alpha-quartz SiO$_2$, $\mathrm{N_{i}}$ center, μ$_{tot}$(q = -2) = 1 μB, μ$_{tot}$(q = -3) = 0 μB, q = -2 in a metastable atomic configuration by HISS (remark: one charge is never the lowest (negative U); an unsure charge correction; one vibration describes it poorly; such values missed their lab check) => S$_{HR}$ in charge state -2, from the geometry of charge state -3 56, energy of the effective phonon mode at charge -2, 1D configuration coordinate for the -2/-3 transition 32 meV, S$_{HR}$ in charge state -3, from the geometry of charge state -2 100, energy of the effective phonon mode at charge -3, 1D configuration coordinate for the -2/-3 transition 23 meV, emission FWHM at 0 K for hole capture in charge state -3 0.56 eV
reaction Al(iPr-amd)Cl* → Al(iPr-amd)* + Cl* on Al-terminated θ-CuAl2(001), iPr-amd: N,N'-diisopropylacetamidinate by harmonic transition-state theory on RPBE//rev-vdW-DF2 => log10(k$_1$/s⁻¹), forward step, T = 200 °C 10.0, log10(k$_1$/s⁻¹), forward step, T = 300 °C 10.7, log10(k$_1$/s⁻¹), forward step, T = 400 °C 11.2, log10 k$_b$ (s⁻¹ per site, unit coverages) at 300 °C 13.1